Computed values

[r2SCAN+rVV10] KCu2Se2 (I4/mmm, No. 139): ρ_calc = 5.15 g/cm3, E_compound − E_competing phases = -28 meV atom⁻¹, cohesive energy (E_coh) = 3.56 eV atom⁻¹, total density of states (TDOS) at E_F = 0.50 per eV per atom
[HSE06] BaNdO(BO3) (Amm2, No. 38) (remark: 4f levels left out): theoretical bandgap = 4.84 eV
[r2SCAN+rVV10] Bi2GeTe4 (R3m, No. 160): ρ_calc = 7.18 g/cm3, cohesive energy (E_coh) = 2.92 eV atom⁻¹; vs measured: Bi2GeTe4 (trigonal, R-3m): density = 7.512 g/cm³ (calculated from X-ray cell)
[r2SCAN] Rb2Pt3S4 (Fmmm, No. 69): ρ_calc = 6.42 g/cm3, E_compound − E_competing phases = -2 meV atom⁻¹, cohesive energy (E_coh) = 4.23 eV atom⁻¹
[r2SCAN] HoPd2In (Fm-3m, No. 225): direction-averaged CLTE at room temperature (full QHA with r2SCAN) = 18.4 10⁻⁶/K, percentage of the positive CTE contribution offset by negative-Grüneisen modes at room temperature (r2SCAN) = 0.0 %
[HSE06] KLaCdO3 (R3m): theoretical bandgap = 3.01 eV
[r2SCAN] ScAlGe (P4/nmm, No. 129): ρ_calc = 4.47 g/cm3, cohesive energy (E_coh) = 4.38 eV atom⁻¹, total density of states (TDOS) at E_F = 0.505 per eV per atom
[r2SCAN+rVV10] InGa2AlSb4 (Pmn21, No. 31): formation enthalpy = -0.19 eV atom⁻¹
[r2SCAN+rVV10] SnB2O3F2 (P3, No. 143): ρ_calc = 4.63 g/cm3, cohesive energy (E_coh) = 5.77 eV atom⁻¹
[PBEsol] LiIrAuIn4 (P4/mmm, No. 123): line resistivity at 8 nm linewidth and 300 K (square cross-section) = 25.8 μΩ·cm
[HSE06] Cu4HfS4 (I-42m, No. 121): theoretical bandgap = 2.91 eV
[r2SCAN] ordered inverse spinel zinc orthotitanate: E_compound − E_competing phases = 12 meV atom⁻¹